Crystal  System  Functional  Remark  Result
bare TiN(100)  C atom (in C2H5; bonded to 2 H and C, and to Ti of the surface) of the adsorbed product of the step AlEt3 → AlEt2* + Et*, coverage 0.86 per nm²  r²SCAN ΔSCF on r²SCAN+rVV10 geometries  not checked against measurements; the product may have lower forms  core-level C 1s binding-energy shift (relative to C bonded to 3 H and C in gaseous AlEt3, after adding the adsorbate-free surface's work function) -4.32 eV; initial-state part of the C 1s shift (relative to C bonded to 3 H and C in gaseous AlEt3, after adding the adsorbate-free surface's work function) -1.46 eV; final-state (screening) part of the C 1s shift (relative to C bonded to 3 H and C in gaseous AlEt3, after adding the adsorbate-free surface's work function) -2.86 eV
amorphous In-Ga-Zn oxide (In:Ga:Zn = 3:2:1)  O atom (bonded to 2 In and 1 Ga at 1.84 to 2.16 Å), defect-free, quenched sample 4  HSE06 on r²SCAN geometries  such values missed their lab check; a learned potential made the glass  ¹⁷O quadrupole coupling C_Q (eQV_zz/h) 3.84 MHz
Al(C2H5)(ads) → Al(ads) + C2H5(ads) on Ni2Al3(10-11), Al termination  -  rev-vdW-DF2  the barrier may be too low, as DFT didn't follow the whole path  Al-C bond length in the transition state (breaking bond) 2.43 angstrom; ν‡ (magnitude of the imaginary frequency, fixed slab) 51 1/cm; Bader charge on the adsorbate in the transition state (net) -0.57 e; ΔZPE‡ (forward) -0.05 eV
Ta(110) (clean surface)  ordered monolayer of the thiol C18H38S (R-SH → RS* + ½ H2, R = octadecyl), 3.72 molecules/nm², 2 per cell  BEEF-vdW on rev-vdW-DF2 geometries  not checked against measurements  energy change per molecule on reaction of the gas with the uncoated surface (negative if energy is released) -3.71 eV; work function of the bare surface 5.01 eV